crystal & symmetry & case & theory & remark & result \\
\hline
tetragonal VCo₂Pt & P4/mmm & Mn-for-Co substitution (Mn_Co), sublattice concentration 1/16 & GGA-PBEsol & doubtful & N(E) within ~0.4 eV of E_F 0.906 states/eV per atom; DOS spin polarization near E_F -23.81 %; M_tot per cell 7.314 Bohr magnetons; maximum site-projected spin moment 1.863 Bohr magnetons \\
monoclinic Mg₂CdS₂Te & Cm & - & optB88-vdW & - & N(E) within ~0.4 eV of E_F 0.101 states/eV per atom \\
W6Ni7 & R-3m & - & GGA-PBEsol & - & N(E) within ~0.4 eV of E_F 1.066 states/eV per atom; shear modulus (VRH average) 115.8 GPa; VRH-averaged elastic modulus E 307.4 GPa; single-crystal elastic constant C11 453.9 GPa; single-crystal elastic constant C12 253.1 GPa; single-crystal elastic constant C13 184.4 GPa \\
V14MoIr & P4/mmm & - & SOGGA & - & N(E) within ~0.4 eV of E_F 1.328 states/eV per atom \\
Ca2PdPtAu2Al4 & Amm2 & - & LDA+SOC & - & N(E) within ~0.4 eV of E_F 0.472 states/eV per atom \\
trigonal Ta₂Mo₃C₂N₃ & P3m1 & Nb-for-Mo substitution (Nb_Mo) (site 1 of 3), sublattice concentration 1/12 & r²SCAN & - & N(E) within ~0.4 eV of E_F 0.187 states/eV per atom \\
triclinic FePdNi₃ & P1̄ & - & LDA & - & N(E) within ~0.4 eV of E_F 1.051 states/eV per atom; DOS spin polarization near E_F -53.71 %; maximum site-projected spin moment 2.785 Bohr magnetons \\
tetragonal Ni₄GeSi & P4mm & neutral Si vacancy (V_Si), 24-atom host supercell & r²SCAN & - & N(E) within ~0.4 eV of E_F 0.545 states/eV per atom \\
trigonal Sc₃RuGa₃Ge₂ & P31m & neutral Sc interstitial (Scᵢ), 54-atom host supercell & r2SCAN+D3(BJ)-ATM & - & N(E) within ~0.4 eV of E_F 0.325 states/eV per atom \\
trigonal Ga₄Al₂N₅As & P3m1 & O-for-N substitution (O_N) (site 5 of 5), sublattice concentration 1/15 & GGA-PBEsol & - & N(E) within ~0.4 eV of E_F 0.188 states/eV per atom \\
trigonal Y₃Pt₂Au₃ & P31m & - & OFR2 & - & N(E) within ~0.4 eV of E_F 0.551 states/eV per atom \\
BaSrPt8B2 & P6/mmm & neutral Pt vacancy (13-fold site), 36-atom cell & GGA-PBEsol & - & N(E) within ~0.4 eV of E_F 0.500 states/eV per atom \\
tetragonal SrCuGe & P4/nmm & - & r²SCAN & - & N(E) within ~0.4 eV of E_F 0.485 states/eV per atom \\
monoclinic Hf₃Ru₄In & C2/m & - & GGA-PBEsol & - & N(E) within ~0.4 eV of E_F 0.483 states/eV per atom \\
tetragonal Y₂Ir₃GaSi₄ & P4̄m2 & - & rev-vdW-DF2 & - & N(E) within ~0.4 eV of E_F 0.485 states/eV per atom \\
rhombohedral Mg₄ZnHg₃F₈ & R3̄m & - & GGA-PBEsol & - & N(E) within ~0.4 eV of E_F 0.107 states/eV per atom; single-crystal elastic constant C11 76.78 GPa; single-crystal elastic constant C12 18.14 GPa; single-crystal elastic constant C13 4.69 GPa; single-crystal elastic constant C33 7.44 GPa; single-crystal elastic constant C44 0.17 GPa \\